Calculated properties

We ran r2SCAN+rVV10 with HSE06 band edges on Li on Mo's site in 2H-MoSe2 in P63/mmc (remark: a charge may not be stable) and found that its donor level (+/0) above E$_v$ is 0.09 eV, its donor ionization energy (+/0) is 1.30 eV, its acceptor ionization energy (0/-) is 0.27 eV and its acceptor level (0/-) below E$_c$ is 1.13 eV.
When a rhenium atom occupying a magnesium lattice site in rocksalt magnesium oxide (net spin 2 μB at charge +3 and 3 μB at charge +2) is calculated with DD-r2SCAN, the triple donor level (3+/2+) above E$_v$ is 1.84 eV and the triple donor level (3+/2+) below E$_c$ is 6.78 eV.